Task: estimate the a collision-limit estimate on ωB97M(2)//PBE0-D3(BJ) result for the gas-phase reaction ZnHI → ZnH + I (remark: not checked against measurements).
Answer: log10 of an upper bound on the high-pressure rate constant in s⁻¹ (200 °C) -21.2, log10 of an upper bound on the high-pressure rate constant in s⁻¹ (300 °C) -14.7 and log10 of an upper bound on the high-pressure rate constant in s⁻¹ (400 °C) -10.2

Task: estimate the ωB97X-D3(BJ) result for gaseous CCl2Br2 (name: dibromodichloromethane).
Answer: C-Cl distance (center to ligand) 1.755 Å, C-Br distance (center to ligand) 1.927 Å, Br-C-Br angle 109 degrees, smallest Br-C-Cl angle 109 degrees, largest Br-C-Cl angle 110 degrees and Cl-C-Cl angle 110 degrees

Task: estimate the r2SCAN+rVV10 on rev-vdW-DF2 geometries result for an ordered monolayer of the silanetriol C6H8O3Si (O-H* + R-Si(OH)3 → O-Si(OH)2R* + H2O, R = phenyl) on α-quartz SiO2(0001) with 9.7 geminal silanols per nm² (remark: this kind of calculation missed its lab check; the silanes aren't cross-linked; at one density or more, includes a rearrangement of the surface).
Answer: packing density with the lowest energy per molecule (out of 3.25 and 4.87) 4.87 molecules/nm²

Q: What does HSE06 ΔSCF on r2SCAN geometries give for Nᵢ–Sn_{Hf} in monoclinic hafnia (charge +3, atom: Sn with 6 O at 1.96 to 2.34 Å and 1 N at 2.29 Å, part of the defect) (remark: such values missed their lab check, which had only other elements)?
A: The core-level Sn 3d binding-energy shift (relative to Sn on Hf's site at charge 0) is 0.71 eV.

Task: estimate the PBEsol ΔSCF on r2SCAN+rVV10 geometries result for a Si atom (in Cl2HSi; bonded to H and 2 Cl, and to Ti of the surface) of reacted SiHCl3 (split into Cl2HSi (on Ti) and Cl (on Ti)) on bare (100) face of TiN (0.86 nm⁻² coverage) (remark: not checked against measurements; other products may be lower).
Answer: core-level Si 2p3/2 binding-energy shift (relative to Si bonded to H and 3 Cl in gaseous SiHCl3, after adding the adsorbate-free surface's work function) -5.34 eV

Q: What does r2SCAN-D4//ωB97X-D3(BJ) give for SiHBrI⁻ formation by electron attachment to gas-phase SiH₂BrI with loss of a neutral hydrogen atom (remark: not checked against measurements)?
A: The thermochemical threshold energy at 0 K is 1.04 eV.

Task: estimate the rev-vdW-DF2//r2SCAN+rVV10 result for the removal of one surface atom as GeCl(g) on Si₀.₅Ge₀.₅(100)-(2×1):Cl surface (one Cl on each dimer atom) with 1.6 O per nm² then adsorbed (cell area 1.23 nm²) (remark: not checked against measurements; a rebuilt layer, which a real surface needn't reach; an upper bound; one random arrangement of the alloy).
Answer: removal energy (at the easiest site found, with any ligands taken from the surface) 3.93 eV

Task: estimate the r2SCAN-D4//ωB97X-D3(BJ) result for the gas-phase dissociative ionization e⁻ + GeMe2 → GeMe⁺ + CH3 + 2 e⁻ (remark: not checked against measurements; a structure keeps a stray imaginary mode).
Answer: thermochemical threshold energy at 0 K 9.65 eV

Q: What does r2SCAN meta-GGA give for cubic silicon carbide (space group No. 216) (stretched along [110], otherwise unconstrained)?
A: The volume change (at 1% tensile strain) is 0.7 %, the volume change (at 2.5% tensile strain) is 1.8 %, the volume change (at 5% tensile strain) is 3.5 %, the volume change (at 7.5% tensile strain) is 5.1 %, the volume change (at 10% tensile strain) is 6.7 % and the volume change (at 12.5% tensile strain) is 8.2 %.

Q: What does DLPNO-CCSD(T)/CBS//B3LYP-D4 plus ωB97M-V/SMD solvation give for the HF-promoted aqueous hydrolysis of SiCl(OH)₂-Cl at the Si-Cl bond (associative pathway, 3 additional explicit waters, etchant concentration 1 mol/L) (remark: this method missed its lab check; the change with temperature is unreliable)?
A: The log10 of the Eyring rate per bond in s⁻¹ (80 °C, 1 mol/L of etchant) is 3.9.

Q: What does HSE06 on r2SCAN geometries give for a Zn atom (bonded to 4 O; 3.20 Å from the defect) at an O vacancy (charge +2; the missing O was bonded to 1 In, 1 Ga and 1 Zn; nearest metals Zn at 1.7 Å, In at 2.1 Å, Ga at 2.9 Å, Zn at 3.2 Å and Zn at 3.5 Å) in amorphous InGaZnO4 (cooled at 270 K/ps) (remark: such values missed their lab check; a learned potential made the glass; includes a lasting rearrangement of the glass)?
A: The quadrupole coupling C_Q of ⁶⁷Zn is -26.4 MHz.

Q: What does r2SCAN+rVV10 give for the reaction Ru(tmm)(CO)3 → Ru(tmm)(CO)2* + CO* (Ru(tmm)(CO)3 = tricarbonyl(trimethylenemethane)ruthenium) at a full inhibitor layer of 1,3-dimethylimidazol-2-ylidene (bound by IMe → C5H7N2* + ½ H2; 3.4 per nm²) on Cu (111), bare (supercell area of 1.48 nm²) (remark: an unconfirmed saddle)?
A: The Bader charge of the reacting Cu atom at the transition state is -0.04 e, the Bader charge of the reacting Ru atom at the transition state is 0.84 e and the Bader charge of the reacting C atom at the transition state is 1.14 e.